According to r2SCAN molecular dynamics, the recoil ejection of W from the surface of clean W(110) surface after addition of 14.2 H/nm² (kick along the outward normal to the W atom, which has 10 W-W and 3 W-H bonds to the surface and lies 1.10 Å below the highest atom, 0.85 nm² cell at 0 K) (remark: not checked against measurements; the free atom's calculated spin isn't the real one's) has an estimated outward kinetic energy of the ejected W atom after a recoil of 11.39 eV of 0.25 eV and an estimated outward kinetic energy of the ejected W atom after a recoil of 14.3 eV of 3.59 eV.